ZrCo2Zn [Fm-3m] by r2SCAN meta-GGA → DOS within ~0.4 eV of EF 0.395 states/eV per atom
Ba4PtAg2 [P-1], neutral vacant Ag site, 35-atom cell by DFT (PBEsol) → DOS within ~0.4 eV of EF 0.635 states/eV per atom
WTaPt2 [C2/m] by DFT (PBEsol) → V/N 15.5 A^3/atom
ScRu2CoGa4(11-20) surface [R-3m], 8.5 Å film by r2SCAN meta-GGA → mean nearest-neighbor separation 2.530 Å, film thickness t from the outermost nuclear positions 7.053 Å, minimum distance between any two atoms 2.474 Å
Au2Ga2Sn [P63/mmc] by HSE06 hybrid DFT → DOS within ~0.2 eV of EF 0.290 states/eV per atom
K2NiF4-type Sr2VO4 by PBEsol+DMFT → largest screened d-shell local moment in the paramagnetic phase 0.696 μ_B, largest instantaneous d-shell magnetic moment 1.576 μ_B
Sc2IrCo(110) surface [Fm-3m], 11.1 Å film by r2SCAN meta-GGA → magnetic moment per atom 0.16 μ_B/atom
Ta2Ge(101) surface [I4/mcm], 4.0 Å film by HSE06 hybrid DFT (remark: doubtful: it includes the strain energy of another functional's geometry) → surface energy per unit area 2.15 J m⁻²
Y6RhZn [C2/m], Ag replacing Zn, 1 in 4 by vdW-DF3-opt1 (remark: doubtful: it includes the strain energy of another functional's geometry) → energy of substitution 0.12 eV
rock-salt HfC [Fm-3m], Rh substituting for Hf, 1 in 16 by r2SCAN meta-GGA → DOS within ~0.4 eV of EF 0.215 states/eV per atom
ScAgHfS4 [Imma] by MGGAC → effective mass of electrons 0.46 m_0
spinel GeCu2O4 by BEEF-vdW (remark: not the ground state) → calculated HOMO-LUMO energy gap ΔEHL 0.000 eV